Computed values

When RuIr3(110) surface [P4/mmm, #123] (film thickness 7.6 Å) is calculated with PET-OMat-S (machine-learned potential), the surface energy γ is 3.01 J/m².

When K2BF6(010) surface [Cm, #8] (film thickness 7.8 Å) is calculated with PBEsol, the surface energy γ is 0.16 J/m².

When ordered LiMg0.25Zn0.25Cd0.5As [I-42m, #121] is calculated with HSEsol, the calculated energy gap is 1.34 eV.

When Pb3CdSeTe3 [Amm2, #38] is calculated with PBEsol (remark: without LO-TO splitting), the highest Γ-point phonon frequency is 128 cm^-1.

We ran r2SCAN+D3(BJ)-ATM on a neutral Y interstitial (Y_i) in YCuSi [P63/mmc, #194] (24-site supercell, all Δμ = 0 relative to the elemental phases) and found that its formation enthalpy is 3.43 eV.

We ran r2SCAN on Ga incorporated on the Sn sublattice (GaSn) in TaSn2 [I4/mcm, #140] (substitution level 1/16) and found that its length of lattice vector a is 6.946 Å, its unit cell dimension c is 5.566 Å, its mean distance between the dopant and its 15 nearest neighbours is 3.366 Å and its relative variation of the volume per atom is 0.425 %.

We ran HSE06 on a neutral O vacancy (site 1 of 3) in Mg4Zn3O7 [R3] (28-atom cell) and found that its calculated maximum gap around the Fermi energy is 3.569 eV and its calculated occupied-unoccupied gap is 3.569 eV.

When Pb2HfNbO6 [Fm-3m, #225] is calculated with PBEsol, the ΔEf is -2.35 eV per atom.

When KAuCl2(100) surface [C2/m, #12] (film thickness 12.2 Å) is calculated with GAM, the surface energy γ is 0.08 J/m².

We ran r2SCAN+D3(BJ) on a neutral Pt vacancy in PtZn3 [Pm-3m] (32-atom cell, Zn-rich) and found that its formation enthalpy is 0.33 eV.

When Si incorporated on the Ga sublattice (SiGa) (9-fold site) in Nb5Ga4 [P63/mcm, #193] (substitution level 1/16) is calculated with r2SCAN, the length of lattice vector a is 7.950 Å, the unit cell dimension c is 5.430 Å, the mean distance between the dopant and its 9 nearest neighbours is 2.750 Å and the relative variation of the volume per atom is -0.352 %.

We ran HSE06 on the (11-20) surface of B4P3As [P3m1] (6.5 Å film) and found that its conduction band minimum below the vacuum level is 4.04 eV.